| Crystal | Case | Functional | Remark | Result |
|---|---|---|---|---|
| amorphous HfO2 with 6.7 OH per nm² | reaction O-H* + HfCp(NMe2)3 → O-Hf(C5H5)(NMe2)2* + HNMe2 (HfCp(NMe2)3 = (cyclopentadienyl)tris(dimethylamido)hafnium) at a full inhibitor layer of 1,2,4-triazole (bound by triazole + OH* → C2H2N3* + H2O; 4.2 per nm²), 1.19 nm² cell | rev-vdW-DF2//r²SCAN+rVV10 | not checked against measurements; a surface atom is drawn up, over an unknown barrier; one patch of a glass that a learned potential made | reaction energy from the separated reactants to the adsorbed products -0.27 eV; overall energy change of reaction from isolated reactants to isolated products 0.23 eV |
| Ru (0001), bare | reaction [C6H6N]* + Si(OH)(OtBu)3 → OH* + [C6H6N]Si(OtBu)3* (Si(OH)(OtBu)3 = tris(tert-butoxy)(hydroxy)silane) at a full inhibitor layer of aniline (bound by aniline → C6H6N* + ½ H2; 1.9 per nm²), surface cell area 1.57 nm² | r²SCAN+rVV10 | not checked against measurements | reaction energy from the separated reactants to the adsorbed products -0.75 eV |
| Cu (111), bare | reaction [C3H7O]* + HfCl4 → Cl* + [C3H7O]HfCl3 at a full inhibitor layer of isopropanol (bound by iPrOH → C3H7O* + ½ H2; 3.4 per nm²), surface cell area 1.48 nm² | optB88-vdW//r²SCAN+rVV10 | not checked against measurements | overall energy change of reaction from isolated reactants to isolated products -0.91 eV |
| amorphous SiO$_{2}$ with 4.1 OH per 100 Å² of surface | HfCl4 adsorbed on a full inhibitor layer of (dimethylamino)dimethyl(3,3,3-trifluoropropyl)silane (bound by SiMe2(C2H4CF3)(NMe2) + H* → SiC5H10F3* + C2H7N; 2.1 per nm²), in-plane cell area 1.45 nm², pressure of the gas 10 Pa | transition-state theory on optB88-vdW//r²SCAN+rVV10 | not checked against measurements; one patch of a glass that a learned potential made; the slab has a lower form; with estimated vibrations | common logarithm of the fraction of sites occupied by the intact molecule at equilibrium at 250 °C, disregarding reactions -6.2 |
| W (110), bare | reaction C7H18NO2Si* → C3H8N* + C4H10O2Si* at a full inhibitor layer of (3-aminopropyl)triethoxysilane (bound by APTES → SiC7H18NO2* + C2H5O*; 1.3 per nm²), surface cell area 1.48 nm² | transition-state theory on r²SCAN+rVV10 | this method missed its lab check on layers' densities and losses; with estimated vibrations | Arrhenius activation energy in the forward direction at 250 °C 0.74 eV; decadic logarithm of the prefactor k$_{0}$ (in s⁻¹) for the forward step at 250 °C 13.2; log10 of the forward rate coefficient in s⁻¹ at 250 °C 6.1; log10 of the gross forward rate per site in s⁻¹ at 250 °C, not corrected for the reverse reaction 6.1 |
| amorphous Al2O3 with 7.2 OH per nm² | reaction SiH3Cl → SiH3* + Cl* (with one of the surface's OH pulled off it and onto the Si in the product's settled form, so that the unit has no bond to the surface), 1.11 nm² cell | optB88-vdW//r²SCAN+rVV10 | not checked against measurements; a product has no bond to the surface, and might desorb; one patch of a glass that a learned potential made; the slab has a lower form | energy change from isolated reactants to adsorbed products, surface annealed -1.07 eV |
| bare TiN(100) surface | MoO2Cl2 adsorbed on a full inhibitor layer of acetic acid (bound by AcOH → C2H3O2* + ½ H2; 5.6 per nm²), less one molecule per cell,, surface cell area 1.78 nm² | optB88-vdW//r²SCAN+rVV10 | not checked against measurements | molecular E$_{ads}$, negative for exothermic adsorption -2.64 eV |